DFT results

Calculations on a 4-layer stack of GaSe in AbbA CaaC BccB CbbC stacking (sites lettered from the bottom, anions in capitals) with r2SCAN+rVV10 (remark: not checked against measurements) yield a share of the conduction band minimum on layer 1 from the bottom of 17 %, a share of the conduction band minimum on layer 2 from the bottom of 30 %, a share of the conduction band minimum on layer 3 from the bottom of 32 % and a share of the conduction band minimum on layer 4 from the bottom of 20 %.